First-principles data

Within r2SCAN+U, HfVO3 in R-3 is found to have a bulk modulus of 169 GPa.

Within r2SCAN, MoFeGe in Pnma is found to have a bulk modulus of 185 GPa.

the Mn-Ga compound Mn₃Ga in Pm3̄m was studied in r2SCAN, where its bulk modulus equals 73 GPa.

the lanthanum titanium oxide LaTi₁₅O₂₄ in R3̄ was studied in r2SCAN+U, where its bulk modulus equals 185 GPa.